Calculated properties

[r2SCAN+rVV10 shifted to the HSE06 gap] CuLaSeSrTe2 [Cmcm, no. 63]: refractive index na at 589 nm = 3.22, RI at 589 nm (along b) = 3.34, n (E ∥ c, λ = 589 nm) = 3.19
[r2SCAN shifted to the HSE06 gap] HgCrPuO6 [P21/c]: RI at 589 nm (30° from the c axis) = 2.16, RI at 589 nm (along b) = 2.36, refractive index at 589 nm in a direction 43° from the a axis = 2.50
[r2SCAN+U+rVV10 shifted to the HSE06 gap] TlVBr2F [P4/mmm]: refractive index for 589 nm light polarised normal to the c axis = 2.20, n (E ∥ c, λ = 589 nm) = 2.12
[r2SCAN+rVV10 shifted to the HSE06 gap] Cd2K2S2Se [C2/m, no. 12]: RI at 589 nm (24° from the c axis) = 2.15, RI at 589 nm (along b) = 2.26, refractive index at 589 nm in a direction 56° from the a axis = 2.46
[r2SCAN+rVV10 shifted to the HSE06 gap] BrCl6HV [P1, no. 1]: n(589 nm, E nearly ⊥ ac) = 1.89, refractive index at 589 nm in a direction 13° from the a axis = 2.11, n (E ∥ c, λ = 589 nm) = 2.84
[r2SCAN shifted to the HSE06 gap with spin–orbit coupling] Cs2LiIrH6 [P-3m1]: refractive index for 589 nm light polarised normal to the c axis = 1.83, n (E ∥ c, λ = 589 nm) = 1.84
[r2SCAN+rVV10 shifted to the HSE06 gap] Ag2BaSe2 [Pnma, no. 62]: refractive index na at 589 nm = 3.13, RI at 589 nm (along b) = 2.77, n (E ∥ c, λ = 589 nm) = 3.34
[r2SCAN+U shifted to the HSE06 gap] Br8Pb2RbU [P2/m, no. 10]: refractive index at 589 nm in a direction 44° from the a axis = 1.98, RI at 589 nm (along b) = 2.05, RI at 589 nm (44° from the c axis) = 2.21